Simulation summary

## FeCoNi<sub>2</sub> (P4/mmm, no. 123), (001)-plane biaxial strain: +2%, cell clamped out of plane
SCAN results
calculated E<sub>g</sub>: 0.00 eV

## Pb<sub>2</sub>BiNbO<sub>6</sub> (C2/m, no. 12)
DFT-PBEsol results
volume per atom: 14.8 A^3/atom

## MoP (P-6m2), +1.5% biaxial strain in the (0001) plane, other dimensions held
DFT-PBEsol results
basal-plane ρλ: 12.66 10⁻¹⁶ Ω m²
ρ × λ parallel to the c axis: 9.128 10⁻¹⁶ Ω m²
total energy per atom referenced to zero strain: 9.611 meV atom⁻¹
mean in-plane normal stress in the tension-positive convention: 6.975 GPa

## wurtz-stannite Cu<sub>2</sub>ZnSiS<sub>4</sub>, under uniaxial strain of +1.5% in the [001] direction
AM05 results
total energy per atom referenced to zero strain: 1.780 meV atom⁻¹
stress along the uniaxial loading direction (positive for tension): 2.088 GPa